Formula; System; Functional; Remark; Arrhenius activation energy of the reaction from the adsorbed state (250 °C) [eV]; Log10 of the rate constant of the reaction from the adsorbed state in s⁻¹ (250 °C); Log10 of the reverse rate constant in s⁻¹ (250 °C); Log10 of the reaction probability per collision (250 °C)
a-SiO2 (4.1 OH/nm²); "reaction O-H* + Ru(EtCp)2 → O-Ru(EtCp)* + EtCpH (Ru(EtCp)2 = bis(ethylcyclopentadienyl)ruthenium) at a full inhibitor layer of (dimethylamino)trimethylsilane (bound by SiMe3(NMe2) + H* → SiC3H9* + C2H7N; 2.8 per nm²), supercell area 1.45 nm², p_gas = 10 Pa"; transition-state theory on ωB97M-V//r²SCAN+rVV10; "not checked against measurements; a higher saddle may lie on the way; an unconfirmed saddle; one patch of a glass that a learned potential made; the slab has a lower form; with estimated vibrations"; 4.27; -30.1; 5.2; -41.9